Computed values

DD-PBE0 on HSE06 geometries run on monoclinic HfO2 (P21/c), interstitial Mo, charge -3, spin 1/2, about C1 symmetry (remark: this charge is never the stable one) finished: total hafnium spin population = 0.22 electrons, total molybdenum spin population = 0.48 electrons, total oxygen spin population = 0.30 electrons